[r2SCAN+rVV10] Sc₃BiO₆ (P2₁/c): atomic volume = 13 Å³/atom
[r2SCAN] FeK₄Te₃ (Cc) (remark: the magnetic order is undecided): largest atomic magnetic moment = 3.38 Bohr magnetons, μ_0M_s = 0.03 T, energy by which FM order is favored over the best competing order = -3 meV per magnetic atom
[r2SCAN] ScSiO₂N (Pna2₁), (112)-oriented surface (remark: perhaps lowered by a distortion): surface energy γ = 1.2 J/m^2
[r2SCAN+rVV10] ZrO(NO3)2 (Pnma): E_f = -1.3 eV atom⁻¹
[r2SCAN+U] Ti₂GeO₅ (Pnma): computed band-gap energy = 1.1 eV
[r2SCAN] Fe8NiRh7 (Pm-3m), (110) surface: surface energy γ = 2.0 J/m^2
[r2SCAN with spin-orbit coupling in second variation] GaMn₂Po (P4/nmm): r2SCAN orbital moment on the atom with the largest magnetic moment = 0.057 Bohr magnetons
[a photovoltaic cell's simulation (drift-diffusion, with HSE06's gap and AMSET on r2SCAN's bands)] MgGeAs₂ (I4̄2d), light: sun, lifetime: 1, gap: HSE06, bands: semilocal: PCE under solar illumination = 18.3 %, Voc under sunlight = 0.81 V, short-circuit photocurrent normalised to incident solar power = 286 mA/W, fill factor (FF) under sunlight = 79 %